Calculated properties

r2SCAN+rVV10 predicts that HfScYSe₅ (Fddd) has a volumetric mass density of 5.57 g/cm^3, a ΔE vs. competing phases of 25 meV per atom and a cohesion energy of 5.45 eV/atom. r2SCAN+rVV10 predicts that strontium metaphosphate (P2₁) has a volumetric mass density of 3.26 g/cm^3, a ΔE vs. competing phases of 15 meV per atom and a cohesion energy of 5.66 eV/atom. In experiments on SrP2O6 (amorphous), the density is 3.2 g/cm³. r²SCAN predicts that HfCoYN₃ (Pmmn) has a volumetric mass density of 8.93 g/cm^3, a ΔE vs. competing phases of 38 meV per atom, a cohesion energy of 6.29 eV/atom and a DOS(E_F) of 0.19 per eV per atom. r2SCAN+rVV10 predicts that PtIn2Se5 (P-3m1) has a volumetric mass density of 7.29 g/cm^3, a ΔE vs. competing phases of 26 meV per atom, a cohesion energy of 3.68 eV/atom and a DOS(E_F) of 0.08 per eV per atom. r²SCAN predicts that dibarium nitride (P3̄m1) has a volumetric mass density of 4.50 g/cm^3, a cohesion energy of 3.54 eV/atom and a DOS(E_F) of 0.575 per eV per atom. r2SCAN+D4 gives tellurium dioxide (Pbcn) a volumetric mass density of 5.19 g/cm^3 and a ΔE vs. competing phases of 31 meV per atom. In the lab, TeO2 (paratellurite, P41212) shows a density of 6.018 g/cm³ (298 K, X-ray diffraction). r2SCAN+rVV10 gives Bi₂Cu₄O (C2/m) a volumetric mass density of 9.69 g/cm^3, a ΔE vs. competing phases of 91 meV per atom, a cohesion energy of 3.73 eV/atom and a DOS(E_F) of 0.28 per eV per atom. r²SCAN predicts that GaIrRh₂Mn₄ (I4̄m2) has a volumetric mass density of 10.25 g/cm^3, a ΔE vs. competing phases of 138 meV per atom, a cohesion energy of 4.60 eV/atom and a DOS(E_F) of 0.44 per eV per atom. r²SCAN predicts that ZrSi2 (Cmcm) has a volumetric mass density of 4.88 g/cm^3, a ΔE vs. competing phases of -5 meV per atom and a DOS(E_F) of 0.21 per eV per atom. Measurements on it find a density of 4.88 g/cm³ (orthorhombic, theoretical density). r²SCAN predicts that Li2Lu3HfTa2O11N (P1) has a volumetric mass density of 8.38 g/cm^3, a ΔE vs. competing phases of 49 meV per atom and a cohesion energy of 6.94 eV/atom. r²SCAN gives Ga4Ru3O12 (P21/c) a volumetric mass density of 6.74 g/cm^3, a cohesion energy of 5.01 eV/atom and a DOS(E_F) of 0.197 per eV per atom. r2SCAN+U predicts that OsCr₂O₆ (P4₂/mnm) has a volumetric mass density of 7.09 g/cm^3 and a ΔE vs. competing phases of -21 meV per atom. r²SCAN gives Fe₂CaNaTe₄ (P2/m) a volumetric mass density of 5.28 g/cm^3, a ΔE vs. competing phases of 172 meV per atom and a cohesion energy of 3.29 eV/atom. r²SCAN predicts that Al₅AuSi₄ (P3) has a volumetric mass density of 3.97 g/cm^3, a ΔE vs. competing phases of 99 meV per atom, a cohesion energy of 4.05 eV/atom and a DOS(E_F) of 0.22 per eV per atom. r²SCAN gives AgZrO3 (P-1) a volumetric mass density of 5.85 g/cm^3, a ΔE vs. competing phases of 164 meV per atom and a cohesion energy of 5.56 eV/atom. r²SCAN predicts that Sc₂Ge₅ (Imma) has a volumetric mass density of 5.18 g/cm^3, a cohesion energy of 4.34 eV/atom and a DOS(E_F) of 0.32 per eV per atom.